Simulation summary

crystal  space group  functional  result
ScAlGe  I4/mmm  LDA  electronic DOS in a window of about ±0.2 eV centered on the Fermi energy 0.391 states/eV per atom
TaTe  P-6m2  PBEsol  electronic DOS in a window of about ±0.4 eV centered on the Fermi energy 0.717 states/eV per atom; Γ-point frequency of the computational cell's topmost phonon branch 206.4 cm-1